Calculated properties

compound & space group & system & theory & result \\
\hline
AlNbO4 & P2/c & - & r²SCAN & average volume per atom 10.0 Å³/atom \\
Mg-Hf-Zn compound MgHfZn$_{2}$ & P3 & - & r²SCAN & formation energy from the elements -0.19 eV atom⁻¹ \\
Ni-Pd compound Ni$_{4}$Pd & Immm & (013) face & r2SCAN+rVV10 & work function 4.72 eV \\
tantalum tungsten oxide (Ta$_{2}$WO$_{7}$) & Immm & - & r2SCAN+rVV10 & formation energy from the elements -2.62 eV atom⁻¹ \\
Na-In compound NaIn$_{3}$ & Pnma & (101) face & r²SCAN & surface energy σ 0.45 J/m² \\
Sm-Fe-Ga compound Sm$_{5}$Fe$_{2}$Ga & I4/mcm & (001) face & r²SCAN & surface energy σ 0.92 J/m² \\
cerium yttrium protactinium oxide (CeYPaO$_{6}$) & Imm2 & - & r2SCAN, at 300 K with vibrations & vibrationally corrected r²SCAN volume at 300 K 13.21 Å³/atom \\
SnGeSiS6 & P-1 & - & r2SCAN+rVV10 & average volume per atom 22.9 Å³/atom \\
RbInGeCl6 & P21 & - & r²SCAN & calculated density 2.83 g/cm³; E$_{hull}$ (compound itself excluded from the hull) 60 meV per atom; E$_{coh}$ per atom 3.05 eV atom⁻¹ \\
VMo2Cr & P4/nmm & no spin & r²SCAN & calculated density 8.77 g/cm³; E$_{coh}$ per atom 4.83 eV atom⁻¹; electronic DOS g(E$_{F}$) 0.55 per eV per atom \\
iron molybdenum oxide (Fe$_{2}$MoO$_{6}$) & P$\bar{1}$ & - & r2SCAN+U & calculated E$_{g}$ (direct) 2.45 eV \\
Fe4CoAl4Si & Pm & double counting: fixed, bands: pbesol, kelvin: 600 & PBEsol+DMFT at 600 K with a fixed double counting, paramagnetic & DMFT spectral gap in the paramagnetic state 0.0 eV; DMFT quasiparticle mass enhancement m*/m$_{b}$ 1.90; DMFT electronic specific heat coefficient per formula unit 53.3 mJ/(mol K²); DMFT long-time local moment along one axis in the paramagnetic state, maximum over sites 0.80 Bohr magnetons; maximum DMFT instantaneous local moment √⟨m_z²⟩ 1.83 Bohr magnetons \\